First-principles data

[optB88-vdW on rev-vdW-DF2 geometries] clean wz-ZnO(10-10) surface, ordered monolayer of the carboxylic acid C12H25NO2 (R-COOH → RCOO* + H*, R = 11-aminoundecyl, H* on a surface anion), 2-molecule cell, 3.98 molecules/nm² (remark: not checked against measurements): average reaction energy per adsorbate (uncoated surface and gas as reference, negative = favourable) = -3.48 eV
[optB88-vdW on rev-vdW-DF2 geometries] Si(111), with one OH on each top Si atom, ordered monolayer of the aminosilane C16H37NSi (O-H* + R-SiMe2(NMe2) → O-SiMe2R* + HNMe2, R = dodecyl), 1-molecule cell, 2.61 molecules/nm² (remark: not checked against measurements): average reaction energy per adsorbate (uncoated surface and gas as reference, negative = favourable) = -2.07 eV
[rev-vdW-DF2] bare RuAl(110), ordered monolayer of the phosphonic acid C8H19O3P (R-PO(OH)2 → RPO3* + H2, R = octyl), 3.19 molecules per nm², 2 per cell (remark: not checked against measurements; r2SCAN+rVV10's magnetism here may be an artefact; the molecules pull a cation off the surface, and may etch it): average reaction energy per adsorbate (uncoated surface and gas as reference, negative = favourable) = -3.15 eV, SAM formation energy per area vs the unfunctionalized surface and gas-phase precursor (favorable when negative) = -10.0 eV/nm²
[optB88-vdW on rev-vdW-DF2 geometries] α-quartz SiO2(0001) with 9.7 geminal silanols per nm², ordered monolayer of the silanetriol C7H10O3Si (O-H* + R-Si(OH)3 → O-Si(OH)2R* + H2O, R = benzyl), 4.87 molecules per nm², 2 per cell (remark: not checked against measurements; the silanes aren't cross-linked; includes a rearrangement of the surface): average reaction energy per adsorbate (uncoated surface and gas as reference, negative = favourable) = -0.99 eV
[rev-vdW-DF2] clean ZrN(100) surface, ordered monolayer of the carboxylic acid C5H10O2 (R-COOH → RCOO* + ½ H2, R = butyl), 1-molecule cell, 3.18 molecules/nm² (remark: not checked against measurements): average reaction energy per adsorbate (uncoated surface and gas as reference, negative = favourable) = -3.28 eV, SAM formation energy per area vs the unfunctionalized surface and gas-phase precursor (favorable when negative) = -10.4 eV/nm², work function of the unfunctionalized surface = 2.73 eV
[r²SCAN+rVV10 on rev-vdW-DF2 geometries] clean NiAl(110) surface, ordered monolayer of the thiol C6H5F9S (R-SH → RS* + ½ H2, R = 1H,1H,2H,2H-perfluorohexyl), 1-molecule cell, 2.89 molecules/nm² (remark: not checked against measurements): average reaction energy per adsorbate (uncoated surface and gas as reference, negative = favourable) = -1.76 eV, work function of the unfunctionalized surface = 4.88 eV
[r²SCAN+rVV10 on rev-vdW-DF2 geometries] bare rutile TiO2(110), ordered monolayer of the carboxylic acid C13H26O2 (R-COOH → RCOO* + H*, R = dodecyl, H* on a surface anion), 3.49 molecules per nm², 2 per cell (remark: not checked against measurements; sensitive to the slab's thickness): average reaction energy per adsorbate (uncoated surface and gas as reference, negative = favourable) = -2.69 eV
[BEEF-vdW on rev-vdW-DF2 geometries] bare tetragonal SrTiO3(001), SrO-ended, ordered monolayer of the alcohol C4H10O (R-OH → RO* + H*, R = butyl, H* on a surface anion), 3-molecule cell, 4.95 molecules/nm² (remark: not checked against measurements): average reaction energy per adsorbate (uncoated surface and gas as reference, negative = favourable) = -1.22 eV
[BEEF-vdW on rev-vdW-DF2 geometries] clean platinum (111) surface, ordered monolayer of the phosphonic acid C11H26NO3P (R-PO(OH)2 → RPO3H* + ½ H2, R = 11-aminoundecyl), 2-molecule cell, 4.28 molecules/nm² (remark: not checked against measurements): average reaction energy per adsorbate (uncoated surface and gas as reference, negative = favourable) = -1.11 eV, work function of the unfunctionalized surface = 5.92 eV
[rev-vdW-DF2] clean MgO(100) surface, ordered monolayer of the phosphonic acid C10H6F17O3P (R-PO(OH)2 → RPO3H* + H*, R = 1H,1H,2H,2H-perfluorodecyl, H* on a surface anion), 1-molecule cell, 2.84 molecules/nm² (remark: not checked against measurements): average reaction energy per adsorbate (uncoated surface and gas as reference, negative = favourable) = -2.58 eV, SAM formation energy per area vs the unfunctionalized surface and gas-phase precursor (favorable when negative) = -7.3 eV/nm²
[optB88-vdW on rev-vdW-DF2 geometries] unpassivated (010) face of β-Ga2O3, ordered monolayer of the amine C12H27N (R-NH2 → RNH2*, R = dodecyl), 1-molecule cell, 1.46 molecules/nm² (remark: not checked against measurements; the uncoated surface has a lower, rebuilt form): average reaction energy per adsorbate (uncoated surface and gas as reference, negative = favourable) = -3.38 eV
[BEEF-vdW on rev-vdW-DF2 geometries] clean rhodium (111) surface, ordered monolayer of the phosphonic acid C6H7O3P (R-PO(OH)2 → RPO3* + H2, R = phenyl), 2-molecule cell, 4.6 molecules/nm² (remark: not checked against measurements): average reaction energy per adsorbate (uncoated surface and gas as reference, negative = favourable) = -0.42 eV, work function of the unfunctionalized surface = 5.36 eV
[BEEF-vdW on rev-vdW-DF2 geometries] clean copper (110) surface, ordered monolayer of the thiol C10H5F17S (R-SH → RS* + ½ H2, R = 1H,1H,2H,2H-perfluorodecyl), 2-molecule cell, 3.72 molecules/nm² (remark: not checked against measurements; without the metal adatoms that real thiolates bind; a thicker slab binds a little more weakly): average reaction energy per adsorbate (uncoated surface and gas as reference, negative = favourable) = -2.02 eV
[BEEF-vdW on rev-vdW-DF2 geometries] clean ruthenium (0001) surface, ordered monolayer of the amine C10H6F17N (R-NH2 → RNH2*, R = 1H,1H,2H,2H-perfluorodecyl), 1-molecule cell, 2.65 molecules/nm² (remark: not checked against measurements): average reaction energy per adsorbate (uncoated surface and gas as reference, negative = favourable) = -1.73 eV, work function of the unfunctionalized surface = 5.24 eV
[BEEF-vdW on rev-vdW-DF2 geometries] clean TiN(100) surface, ordered monolayer of the phosphonic acid C18H39O3P (R-PO(OH)2 → RPO3H* + ½ H2, R = octadecyl), 1-molecule cell, 3.74 molecules/nm² (remark: not checked against measurements): average reaction energy per adsorbate (uncoated surface and gas as reference, negative = favourable) = -3.83 eV, work function of the unfunctionalized surface = 3.15 eV
[r²SCAN+rVV10 on rev-vdW-DF2 geometries] clean tantalum (110) surface, ordered monolayer of the phosphonic acid C18H39O3P (R-PO(OH)2 → RPO3* + H2, R = octadecyl), 1-molecule cell, 4.35 molecules/nm² (remark: not checked against measurements): average reaction energy per adsorbate (uncoated surface and gas as reference, negative = favourable) = -5.52 eV, work function of the unfunctionalized surface = 5.01 eV
[rev-vdW-DF2] bare Ni(111), ordered monolayer of the thiol C11H22S (R-SH → RS* + ½ H2, R = undec-10-enyl), 4.81 molecules per nm², 1 per cell (remark: not checked against measurements): average reaction energy per adsorbate (uncoated surface and gas as reference, negative = favourable) = -2.45 eV, SAM formation energy per area vs the unfunctionalized surface and gas-phase precursor (favorable when negative) = -11.8 eV/nm², work function of the unfunctionalized surface = 5.36 eV